Calculated properties

compound & space group & system & method & mean distance from Nb to its 14 nearest neighbours [Å] \\
\hline
orthorhombic Ti$_6$NbMoCu$_4$ & Pmmm, No. 47 & (1,1) superlattice & PBEsol & 2.887 \\